First-principles data

When Co2Ge (P4/nmm) is calculated with r²SCAN+rVV10, the V/N is 12.1 Å³ per atom.

We ran DFT (r2SCAN) on tetragonal Pt-Au-Zn compound Pt2AuZn (P4/mmm) and found that its V/N is 15.3 Å³ per atom.

We ran MACE-MPA-0 (machine-learned potential) on CaCuAu3Al8 (C2/m) and found that its V/N is 17.2 Å³ per atom.

When tetragonal Rb2VF2Br4 (I4/mmm) is calculated with DFT (PBEsol), the V/N is 28.8 Å³ per atom.